We ran HSE06+D3(BJ) on Pt2S3Te in P3m1 (+1.5% biaxial strain in the (0001) plane) and found that its calculated band-gap energy is 0.00 eV.